Formula  Space group  Case  Theory  Remark  Result
Zr₂CoP  P2₁/m  (010) facet, t_film = 5.5 Å  GGA-PBE  -  electron work function 3.43 eV
delta-tungsten mononitride  P6̄m2  -  LAK  -  density of states within about 0.4 eV of the Fermi energy 0.508 states/eV per atom
iridium tribromide  C2/m  two-dimensional crystal, 1L  r2SCAN+D3(BJ)  -  energy of cleavage 0.24 J/m²
ZrTiBr₃Cl₃  P31m  neutral chlorine vacancy (VCl), pure-element reservoirs, 24-atom supercell  PBE+D3(BJ)  -  ΔEf 3.79 eV
Pb3SSeTe  I4mm  (100) surface, 6.5 Å film  GGA-PBEsol  -  mean NN distance 2.784 Å; distance between the top and bottom atomic planes of the slab 4.601 Å; minimum distance between any two atoms 2.534 Å
TaWMoP₃  Cm  carbon-on-phosphorus substitution (CP) (next to 1 Mo, 3 Ta and 2 W), 5.56% C-doped  r²SCAN  -  density of states within about 0.4 eV of the Fermi energy 0.415 states/eV per atom
InGaAl₂Se₆  P1  neutral selenium vacancy (VSe) (site 2 of 6), pure-element reservoirs, 30-atom supercell  GGA-PBE  doubtful: it includes the strain energy of another functional's geometry  ΔEf 1.16 eV
InBNSb  P3m1  (112̄0) facet, t_film = 3.6 Å  r²SCAN  doubtful: it includes the strain energy of another functional's geometry  surface formation energy 0.28 J/m²
silver aluminum ditelluride  R3̄m  (112̄0) facet, t_film = 8.2 Å  PBE+D4  -  E_vac − E_CBM 3.40 eV
Y₂ScAl₂In₃N₈  Cmm2  -  r²SCAN  doubtful: the cell and its end members may not have kept one structure  alloy formation enthalpy from the Cmm2 parent compounds Y₂Sc₃In₃N₈ and Y₂Al₃In₃N₈ 144.7 meV/atom
InScO₃  P3m1  (112̄0) facet, t_film = 10.1 Å  HSE  -  E_vac − E_CBM 2.24 eV
MoSSe  -  bismuth-on-molybdenum substitution (BiMo) (next to 4 S and 2 Se) in a sheet, 12.5% Bi-doped  GGA-PBEsol  -  electron work function 5.31 eV